| compound | space group | system | theory | remark | result |
|---|---|---|---|---|---|
| Cd0.65Zn0.35SnAs2 | I-42d, #122 | substitutionally disordered alloy | HSE06 | - | computed band gap with spin-orbit coupling 0.34 eV; computed gap bowing 0.11 eV |
| P-3m1 BaMg2Sb2(10-11) covered by R3c BiFeO3(11-20) | - | - | r2SCAN+rVV10 | - | work of separation 0.98 J/m²; interface dipole -0.19 eV |
| Cu6AuGe2 | P-62m | 197Au Mössbauer spectrum | r²SCAN | - | quadrupole splitting (Au) -0.01 mm/s |
| Zr10Ir3Pt3 | P-62m | - | r²SCAN | - | bulk over shear modulus 3.36 |
| a-Ti0.7Si0.3O1.22N0.52 gate dielectric on GaN | - | - | r²SCAN | a learned potential made the glass | insulator density 3.204 g/cm³; insulator's optical permittivity 4.787 |
| Pt2Sc3Zn | P-3m1, #164 | - | r²SCAN | - | field gradient Vzz (Pt) 6.92 ×10²¹ V/m²; field gradient's asymmetry (Pt) 0.00 |
| film of Fd-3m C(100) on R-3m KErS2(10-11) | - | - | r2SCAN+rVV10 with HSE06 band edges | 4f levels left out | valence offset (film less substrate) 0.20 eV; conduction offset (film less substrate) 2.30 eV |
| Mn4MoZr | F-43m, #216 | - | r2SCAN+SOC | - | magnetic anisotropy constant 1.46 MJ/m³ |
| CoIr2Sc4Zn | R-3m, #166 | - | r²SCAN | - | field gradient Vzz (Ir) -1.68 ×10²¹ V/m²; field gradient's asymmetry (Ir) 0.00; quadrupole coupling size (Ir) 33.2 MHz; highest NQR line (Ir) 16.6 MHz |
| GaNbO4 | C2/m, #12 | Ga antisite on the Nb site, in the growth limit that most favours this defect | r2SCAN with HSE06 band edges | - | formation energy with Fermi level in mid gap 2.60 eV |
| B4Fe5La2 | Fmmm, #69 | - | r2SCAN+SOC | - | magnetic anisotropy constant 0.028 MJ/m³; magnetic anisotropy energy 0.0049 meV per magnetic atom |
| MgCo2Ge | Fm-3m | - | r2SCAN+SOC | - | orbital moments (spins along c, Co) 0.042 μB |
| GaAlS3 | Cc | - | r²SCAN | - | rms displacement along one axis at 298 K (Ga) 0.098 Å; rms displacement along one axis at 298 K (Al) 0.097 Å; rms displacement along one axis at 298 K (S) 0.104 Å |
| a-W72Y15N13 (at.%) | - | - | r²SCAN | a learned potential made the glass; the density missed its lab check | mean coordination by solid-angle shells 11.430; mean bond length by solid-angle shells 2.893 Å |
| Ir4MnW3 | I4/mmm, #139 | - | r²SCAN | - | quadrupole coupling size (Ir) 28.3 MHz; highest NQR line (Ir) 15.8 MHz |
| F-43m BAs(110) covered by R-3m CuRhO2(10-14) | - | - | r2SCAN+rVV10 | - | work of separation 1.52 J/m²; interface dipole 0.69 eV |